With ωB97M-V/SMD//B3LYP-D4, we obtain for YCl$_2$(H$_2$O)–OY(OH)$_2$(H$_2$O) in an aqueous environment (before reaction begins at the bond denoted by the dash) a Y-O Wiberg bond order (bond to the leaving group) of 0.54, an intrinsic atomic orbital charge on the central Y of 1.39 e, an intrinsic atomic orbital charge on the leaving O of -0.82 e, a HOMO energy of -10.327 eV and a LUMO energy (may be a diffuse state) of 0.377 eV.